Calculated properties

Within r²SCAN, P on C's site next to vanadium (V, which isn't a vacancy) on Si's site in 4H-SiC (space group P63mc) (in its lowest form at each charge) (remark: not checked against measurements) is found to have a (2+/1+) thermodynamic transition level above the valence band edge of 0.55 eV, a ∂(ε(+2/+1) − E$_{VBM}$)/∂P of 9 meV/GPa and a pressure coefficient of the energy separation from the (+2/+1) level up to the CBM of -7 meV/GPa.